Q: What does HSE06 ΔSCF on r²SCAN+rVV10 geometries give for a surface Al atom (bonded to 3 O, and to O of the adsorbate; 0.3 Å above the adsorbate-free surface's top heavy atom; one of 2 alike) beside intact adsorbed CoCp(CO)2 on clean α-Al₂O₃(0001) (adsorbate coverage of 0.73 per nm²) (remark: its lab check passed, but had no case like this)?
A: The XPS chemical shift of Al 2p3/2 from the substrate component is 0.13 eV.

Q: What does DLPNO-CCSD(T)/CBS//B3LYP-D4 plus ωB97M-V/SMD solvation give for the cleavage of the Si–Br bond in SiH₂(SiH₃)–Br (a cluster model of halogen-etched silicon) by HF in aqueous solution (3 extra explicit H2O, [etchant] = 1 M, direct, adduct-free alternative to the lowest pathway found) (remark: this method missed its lab check)?
A: The ΔG‡ at 25 °C (maximum rise in G from the reactants or any prior minimum) is 40.1 kJ/mol.

Task: estimate the PBEsol result for N at the W(001)/TiN(001) coincidence interface (solute coverage 1 atom per 0.80 nm², 8:9 coincidence cell, 45° rotation, TiN strained -0.2% and -0.2%) (remark: the same calculation in r2SCAN missed its lab check; an idealized interface, with no sites tried inside the TiN).
Answer: Rice-Wang change in work of separation per solute atom, solute on the W fracture surface (negative if embrittling) -0.63 eV

Task: estimate the optB88-vdW//rev-vdW-DF2 result for the reaction BN(C(CH3)(NCH3))(CH3)* → Me-amd* + B* on Ir(111) (Me-amd: N,N'-dimethylacetamidinate) (remark: the same calculation in rev-vdW-DF2 missed its lab check).
Answer: barrier height from the adsorbed reactant to the transition state 1.49 eV

Q: What does RPBE//rev-vdW-DF2 give for CHC(C)NCHC(a) → CCHNCC(a) + CH(a) on the nickel (111) surface (remark: not checked against measurements)?
A: The ΔEr (each adsorbed species calculated separately) is -0.27 eV.

Q: What does ωB97M-V//ωB97X-D3(BJ) give for the gas-phase dissociative ionization e⁻ + HfCl3(OMe) → HfCl3 + OCH3⁺ (rearranged) + 2 e⁻ (remark: not checked against measurements)?
A: The 0 K thermochemical threshold energy is 12.51 eV.

Task: estimate the rev-vdW-DF2 result for an adlayer of CoCp on Co(0001) (lateral cell area: 1.33 nm²) (remark: not checked against measurements).
Answer: adsorbate formation energy averaged over the layer, 0.8 nm⁻², with chemical potentials set by Co(s), CH₄(g) and H₂(g) 5.20 eV, adsorbate formation energy averaged over the layer, 1.5 nm⁻², with chemical potentials set by Co(s), CH₄(g) and H₂(g) 5.24 eV, adsorbate formation energy averaged over the layer, 2.3 nm⁻², with chemical potentials set by Co(s), CH₄(g) and H₂(g) 5.22 eV, adsorbate formation energy averaged over the layer, 3.0 nm⁻², with chemical potentials set by Co(s), CH₄(g) and H₂(g) 5.26 eV, adsorbate formation energy averaged over the layer, 4.5 nm⁻², with chemical potentials set by Co(s), CH₄(g) and H₂(g) 5.76 eV and adsorbate formation energy averaged over the layer, 5.3 nm⁻², with chemical potentials set by Co(s), CH₄(g) and H₂(g) 6.00 eV

Task: estimate the rev-vdW-DF2 result for the band of the scissor of SiH2 bonded to two Si (one mode per cell) at the reacting site before the step SiH2* → Si* + H2(g) (bridging the two atoms of one dimer (Si and Si)) on otherwise clean Si(001)-2×1 (2.4 nm² cell) (remark: not checked against measurements).
Answer: IR intensity per cell from the dynamic dipole normal to the surface 58 km/mol

Task: estimate the r²SCAN result for the 24 Ga atoms in a-InGaZnO₄ (low density, 5.24 g/cc) (quenched, defect-free, sample ID 3) (remark: not checked against measurements; a learned potential made the glass).
Answer: atom-to-atom spread (1σ) of the initial-state Ga 1s shift 0.30 eV, minimum initial-state ΔBE(Ga 1s) referenced to the average BE -0.70 eV and largest upward shift of the Ga 1s core-level binding energy from its site-averaged value (initial-state model) 0.74 eV

Q: What does rev-vdW-DF2 give for the band of the rock of CH2 bonded to C and N (mixed with the rock of CH3 bonded to C; the lower in wavenumber of 2 such; one mode per cell) at the reacting site after the step N-H* + Hf(NEtMe)4 → N-Hf(NEtMe)3* + HNEtMe on α-cristobalite SiO2(101) with 4.9 NH2 per nm² (1.6 nm² cell) (remark: such values missed their lab check in r2SCAN+rVV10; one of several forms of this termination; the product may have lower forms)?
A: The wave number (harmonic) is 787 1/cm.

Q: What does r²SCAN+rVV10 give for one H2O molecule in Si₄O₅N₂ with an amorphous structure (at rest in the lowest-energy site of one cell, centered 2.36 Å from the nearest atom of the pristine glass, shortest contact H–O 1.34 Å) (remark: a learned potential made the glass; bonds of the glass change; for the intact gas, which may also react with the glass)?
A: The net charge of the molecule from Bader analysis is -0.05 e, the maximum bond length in the molecule is 1.068 Å, the maximum displacement magnitude among the glass matrix atoms is 0.97 Å and the glass strain energy is 1.93 eV.

Task: estimate the LAK + Landauer transport result for H solute at the fcc Rh Σ3 (111)[11̄0] STGB (coherent twin) (interstitial solute, 1.33×10¹⁴ atoms/cm²) (remark: the same calculation in r2SCAN missed its lab check on pure metals' clean boundaries; the solute hardly binds there; the solute's site lies off the boundary plane; may not be converged).
Answer: ΔRA relative to the clean boundary 0.0045 fΩ m², areal resistance 0.0717 fΩ m², R̄ 13.8 % and conductance per area from the Landauer formula 1.929 ×10¹⁵ S/m²

Q: What does LDA give for vacancy-compensated Sc-doped Pca2₁ ZrO₂, Sc on 6.25% of cation sites and vacancies on 1.56% of O sites (fully relaxed, one Zr₃₀Sc₂O₆₃ SQS, uniform switching through the tetragonal P4_2/nmc structure) (remark: not checked against measurements)?
A: The ferroelectric switching barrier is 25.2 meV per formula unit, the reaction energy of polarization switching, E_final − E_initial, without dopant rearrangement is 3.9 meV per formula unit and the half of the polarisation reversal 2P_s along the c-axis is 52.0 μC/cm2.

Q: What does optB86b-vdW on r²SCAN geometries give for a Cu interstitial (Cuᵢ) in zirconium nitride ZrN (space group No. 225) (remark: not checked against measurements; it pushes an atom of N off its site)?
A: The dissolution energy of Cu, referenced to bulk Cu is 7.21 eV.

Task: estimate the HSE06-D3//r²SCAN+rVV10 result for CH₂F₂(ads) on β-Si₃N₄(0001), surface termination 6.0 NH₂/nm² + 6.0 NH/nm² (molecular adsorption, coverage 0.67 nm⁻²) (remark: not checked against measurements).
Answer: binding energy to the surface (negative if bound) -0.33 eV

Q: What does r²SCAN+rVV10//rev-vdW-DF2 give for the reaction Mo(N(CH3)2)* + H* → Mo* + HN(CH3)2* on Si-terminated tetragonal MoSi2(112) (remark: this method puts whole depositions too far uphill)?
A: The ΔEr (each adsorbed species calculated separately) is 0.74 eV.

Task: estimate the B3LYP-D4/C-PCM result for the third transition state in the aqueous cleavage of the Si-P bond of SiH2(OH)-PH2 (a cluster model of phosphorus-doped silicon) by OH⁻ (3 further explicit waters, etchant at 1 mol/L, associative path; at this point: H transfer).
Answer: internuclear distance of the scissile Si–P bond to the leaving group 3.988 Å and imaginary-mode frequency νi (magnitude) 1191 1/cm

Q: What does HISS give for V_O near the a-HfO₂/a-In₂O₃ interface (2.0 Å into the amorphous HfO2 from interface 1, total charge 0, reaction: the O vacancy + H2 → 2 H on its cations) (remark: one path at one site in one model; the H2 is bound to the site; more than one step, with one saddle converged; not checked against measurements)?
A: The relative energy of the transition state (zero: separated neutral site and H₂ gas molecule) is 1.28 eV.

Q: What does r²SCAN+rVV10 give for the reaction pyridine → C5H4N* + H* (by C-H scission) on bare Pt(111) (1.07 nm² cell) (remark: this method missed its lab check on barriers; its electronic state is in doubt)?
A: The ΔE‡ (from the adsorbed state) is 1.06 eV and the ETS relative to the separated reactants is -1.03 eV.

Task: estimate the ωB97M-V//ωB97X-D3(BJ) result for the homogeneous gas reaction NbBr₅ + SiH₃ → NbBr₄ + SiH₃Br (abstraction route) (remark: this method missed its lab check on transition metals' reaction enthalpies).
Answer: H(products) − H(reactants) at 298 K -206.4 kJ/mol, Gibbs free energy of reaction at 100 °C and 1 bar -212.5 kJ/mol, Gibbs free energy of reaction at 200 °C and 1 bar -213.6 kJ/mol, Gibbs free energy of reaction at 300 °C and 1 bar -214.6 kJ/mol and Gibbs free energy of reaction at 400 °C and 1 bar -215.5 kJ/mol

Q: What does CCSD(T)//ωB97X-D3(BJ) give for the gas-phase silylation SiH2Cl2 + SiH2Cl2 → SiH2ClSiHCl2 + HCl (remark: not checked against measurements)?
A: The enthalpy barrier at 298 K with respect to the free reactants on the singlet potential energy surface is 255.9 kJ/mol.

Q: What does rev-vdW-DF2 give for SiN(CH₃)₂ adsorption on Ru/Si-terminated CsCl-type RuSi(110)?
A: The shortest adsorbate-to-substrate Si–Ru bond distance is 2.31 Å, the shortest bond from adsorbate Si to surface Si is 2.79 Å, the d_C–N of the adsorbed species is 1.46 Å and the d_N–Si of the adsorbed species is 1.70 Å.

Q: What does r²SCAN+rVV10 give for m-phase HfO₂ (P21/c) with a silicon content of 18.8% of all cations (fully relaxed, single Hf₂₆Si₆O₆₄ SQS) (remark: not checked against measurements; the monoclinic phase is strongly distorted)?
A: The bulk modulus (Voigt–Reuss–Hill average) is 206 GPa and the modulus of rigidity (Hill average) is 83 GPa.

Q: What does PBEsol on r²SCAN+rVV10 geometries give for polar orthorhombic Pca2₁ HfO₂ with an O vacancy at the 180° domain wall on (010) (tetragonal mode preserved across the wall, polar layers in registry, charge state +2, defect at (0.25, 0.25, 0.25) in the nonpolar parent cell, 4-fold coordinated O site, one defect per 53 Å² of wall, wall motion with O remaining inside its cation tetrahedron) (remark: not checked against measurements)?
A: The barrier to domain-wall motion in the defect-free reference, same wall area is 0.234 eV.